DFT results

crystal	symmetry	system	method	remark	result	expt.
hexagonal AuSnSb	P63/mmc	-	GGA-PBEsol	-	total magnetic moment per atom 0.0 Bohr magnetons per atom	-
orthorhombic CaIn2Te4	Cccm	-	r2SCAN+rVV10	-	total magnetic moment per atom 0.0 Bohr magnetons per atom	-
Sr3YRhO6	R-3c	-	r2SCAN meta-GGA	-	volumetric mass density 5.85 g/cc; formation energy with respect to competing phases -56 meV atom⁻¹; cohesive energy 5.73 eV/atom	-
Cs2AsCl5	I4mm	-	r2SCAN+rVV10	without LO-TO splitting	highest-frequency Γ mode without LO–TO splitting 371 cm^-1	-
CaMg	Pm-3m	-	r2SCAN meta-GGA	-	enthalpy of formation -0.1 eV/atom	-
orthorhombic NaSrAs	Pnma	-	r2SCAN+rVV10	-	frequency of the lowest-lying optic mode at the zone centre 68 cm^-1; highest Γ-point phonon frequency including LO–TO splitting 222 cm^-1	-
monoclinic ScTeI	P21/m	-	r2SCAN+D4	-	volume 34 Å³ per atom	-
cubic KB6	Pm-3m	-	r2SCAN meta-GGA	-	volumetric mass density 2.31 g/cc; formation energy with respect to competing phases -8 meV atom⁻¹; cohesive energy 5.51 eV/atom; electronic density of states at the Fermi level N(EF) 0.17 per eV per atom	density = 2.29 g/cm³ (CaB6 type, cubic, liquid displacement)
La2ScMg	Fm-3m	-	linear response in PBEsol	-	electron-phonon coupling constant λ 0.76	-
tetragonal LaAlN2	P4/nmm	-	r2SCAN meta-GGA	-	volume 13 Å³ per atom	-
rhombohedral HfZr2N3	R-3m	-	r2SCAN meta-GGA	-	total magnetic moment per atom 0.0 Bohr magnetons per atom	-
Li2Mg3Hg3	P63/mcm	-	r2SCAN+rVV10	-	volumetric mass density 7.33 g/cc; formation energy with respect to competing phases 23 meV atom⁻¹; cohesive energy 1.64 eV/atom; electronic density of states at the Fermi level N(EF) 0.38 per eV per atom	-
Li2CoO3	Fddd	-	a learned potential, quasi-harmonic to first order, on a structure that the potential relaxed and DFT didn't	-	direction-averaged linear CTE at room temperature (MLIP) 14.1 10⁻⁶/K; mean αL (ML potential, 300–1000 K) 17.3 10⁻⁶/K; Grüneisen parameter γ at room temperature (MLIP) 1.39; MLIP-predicted isochoric thermal pressure coefficient at room temperature 5.24 MPa/K; αa(300 K) from a machine-learned interatomic potential 12.2 10⁻⁶/K; αb (300 K, MLIP) 17.1 10⁻⁶/K	-
hexagonal NaTe	P63/mmc	-	r2SCAN+rVV10	-	volumetric mass density 3.95 g/cc; formation energy with respect to competing phases 26 meV atom⁻¹; cohesive energy 2.64 eV/atom; electronic density of states at the Fermi level N(EF) 0.43 per eV per atom	-
rhombohedral KTi3Bi3Te	R-3m	-	r2SCAN meta-GGA	-	frequency of the lowest-lying optic mode at the zone centre 36 cm^-1; highest zone-centre vibrational wavenumber excluding the longitudinal-optical (LO) shift 264 cm^-1	-
gamma''-NbNi3	I4/mmm	compare: structure	LDA against the same structure	-	LDA energy relative to the lower-energy structure reported for its trial 9 meV atom⁻¹	-